DFT results

formula & space group & functional & surface energy in the random phase approximation [J/m²] \\
\hline
CoAlSi & P21/m & RPA on RPBE's orbitals, for r²SCAN's lowest face & 1.41 \\
B4 ZnO & - & RPA on RPBE's orbitals, for r²SCAN+rVV10's lowest face & 1.15 \\
MgScAlO4 & R3m & RPA on RPBE's orbitals, for r²SCAN+rVV10's lowest face & 1.35 \\
AlB2-type HfB2 & P6/mmm & RPA on RPBE's orbitals, for r²SCAN's lowest face & 3.30 \\